When a (010) slab of orthorhombic LaCo2Zn5 [Immm, orthorhombic] (10.8 Å film) is calculated with HSE, the work function is 3.83 eV.